Computed values

hybrid DFT (HSE06) predicts that interstitial H next to interstitial O in HfO2 (Pca21) (charge 0, spin 1/2, about C1 symmetry, nucleus: Hf with 7 O at 2.02 to 2.24 Å, 2.08 Å from the atom with the most spin) (remark: this charge is never the stable one; the electron may be partly the host's own; the isotropic part lacks core polarization) has an isotropic ¹⁷⁷Hf hyperfine coupling a of -23.0 MHz and an axial ¹⁷⁷Hf hyperfine coupling b (A∥ = a + 2b) of -0.57 MHz.
hybrid DFT (HSE06) predicts that Mg on Si's site in alpha-quartz SiO2 (P3221) (charge -1, spin 1/2, about C1 symmetry, nucleus: Si with 4 O at 1.60 to 1.62 Å, 3.5 Å from the atom with the most spin) (remark: HSE06, which gave the structure, may spread the hole too far; the isotropic part lacks core polarization) has an isotropic ²⁹Si hyperfine coupling a of 1.88 MHz and an axial ²⁹Si hyperfine coupling b (A∥ = a + 2b) of -0.37 MHz.
rev-vdW-DF2 predicts that the band of the scissor of SiH2 bonded to C and Si (mixed with the antisymmetric deformation of SiH3 bonded to Si; one mode per cell) at the reacting site after the step Si2H6(g) → Si2H5* + H* (at the two atoms of one dimer (bare Si and bare C)) on pristine Si(001)(2×1) (cell area 2.4 nm²) (remark: the product may have lower forms) has a harmonic wavenumber of 870 cm-1.
r2SCAN with semicore states predicts that an O atom (bonded to 1 Ga and 3 Zn at 1.81 to 2.32 Å) in amorphous InGaZnO4 of low density (4.75 g/cm³) (defect-free, quenched sample 3) (remark: such values missed their lab check; a learned potential made the glass) has a quadrupole coupling C_Q of ¹⁷O of 3.20 MHz.